Calculated properties

With rev-vdW-DF2, we obtain for the band of the bend of OH bonded to Hf and Si (mixed with the Si-O stretch of OH bonded to Si; one mode per cell) at the reacting site after the step O-Hf(OMe)3* → O-HfH(OMe)2* + H2C=O (earlier: Hf(OMe)4 monomer binds at O-H and loses OMe as MeOH) on α-cristobalite SiO2(101) with 4.9 single silanols per nm² (1.6 nm² cell) (remark: not checked against measurements; the product may have lower forms) an IR intensity per cell from the dynamic dipole normal to the surface of 16 km/mol.
With rev-vdW-DF2, we obtain for the band of the Si-Si stretch of SiH2 bonded to C and Si (mixed with the motion of the slab's own bonds; one mode per cell) at the reacting site after the step SiH3CH3(g) → SiH2CH3* + H* (at the two atoms of one dimer (bare Si and bare Si)) on silicon (001) (clean, 2x1 reconstruction) (simulation cell of 2.4 nm²) (remark: not checked against measurements; the product may have lower forms) an IR intensity per cell from the dynamic dipole normal to the surface of 0.6 km/mol.
With PBEsol, we obtain for the band of the Hf-O stretch of OH bonded to Hf (mixed with the torsion of OH bonded to Hf; one mode per cell) at the reacting site before the step OH* + MeSO3H → O3SMe* + H2O on hydroxylated monoclinic HfO2(-111), with 2.3 terminal OH and 2.3 bridging OH per nm² (1.3 nm² cell) (remark: not checked against measurements; rough, from few k-points) an in-plane IR intensity per cell (x + y) of 26 km/mol.
Calculations on the band of the antisymmetric Si-N stretch of N bonded to Hf and two Si (one mode per cell) at the reacting site after the step N-H* + HfBr4 → N-HfBr3* + HBr on β-Si3N4(0001) with 6.0 NH2 and 6.0 NH per nm² (1.5 nm² cell) with PBEsol (remark: not checked against measurements; the product may have lower forms; rough, from few k-points) yield an in-plane IR intensity per cell (x + y) of 440 km/mol.
With PBEsol, we obtain for the band of the symmetric Mo-O stretch of O bonded to In and Mo (one mode per cell) at the reacting site after the step MoO2Cl2 → MoO2Cl* + Cl* on uncovered InP(110) (simulation cell of 1.5 nm²) (remark: not checked against measurements; the product may have lower forms) an IR intensity per cell from the dynamic dipole normal to the surface of 0.2 km/mol.
Calculations on the band of the antisymmetric N-C stretch of CH3 bonded to N (mixed with the rock of CH3 bonded to N; one mode per cell) at the reacting site after the step SiMe3* → SiMe2* + Me* (earlier: SiMe3(NMe2) dissociates at its bond to NMe2) on clean Ru(0001) (simulation cell of 1.0 nm²) with PBEsol (remark: not checked against measurements; the product may have lower forms) yield an IR intensity per cell from the dynamic dipole normal to the surface of 0.1 km/mol.
Calculations on the band of the antisymmetric W-F stretch of F bonded to W (mixed with the W-O stretch of OH bonded to Ga and W; the lower in wavenumber of 2 such; one mode per cell) at the reacting site before the step O-WF5* + H2O → O-WF4(OH)* + HF (earlier: WF6 binds at O-H and loses F as HF) on amorphous InGaZnO$_{4}$ surface carrying 6.9 × 10¹⁴ OH/cm² (simulation cell of 1.2 nm²) with PBEsol (remark: not checked against measurements; one small patch, and a learned potential made the glass; less sure, as it couples to atoms that were held) yield an IR intensity per cell from the dynamic dipole normal to the surface of 5.2 km/mol.
Calculations on the band of the symmetric stretch of H bonded to Mo and Si (mixed with the antisymmetric stretch of H bonded to Mo and Si; one mode per cell) at the reacting site after the step SiH2Cl* → SiH2* + Cl* (earlier: SiH2Cl2 dissociates at its bond to Cl) on clean Mo(110) (simulation cell of 1.1 nm²) with rev-vdW-DF2 (remark: not checked against measurements; the product may have lower forms) yield an IR intensity per cell from the dynamic dipole normal to the surface of 8.2 km/mol.